Computed values

monoclinic K<sub>2</sub>CaCl<sub>4</sub> (C2/m, No. 12) by PBEsol -> volume 28.2 Å³ per atom
Mo2CuAl (P4/mmm) by PBEsol -> density of states within about 0.2 eV of the Fermi level 0.492 states/eV per atom, mean Fermi velocity 5.528 10⁵ m/s, Drude plasma energy (mean over directions) 6.068 eV, Drude plasma energy (in the basal plane) 6.624 eV, Drude plasma energy (along c) 4.766 eV, resistivity times mean free path, ρλ (mean over directions) 9.185 10⁻¹⁶ Ω m²
rhombohedral ScAuO<sub>2</sub> (R-3m, No. 166), biaxially strained by +1% in the (0001) plane by MACE-MPA-0+D3(BJ) (machine-learned potential) -> volume 14.0 Å³ per atom
monoclinic VPtSSe<sub>3</sub> (Pm, No. 6) by LDA (remark: doubtful: it includes the strain energy of another functional's geometry) -> formation energy -0.54 eV per atom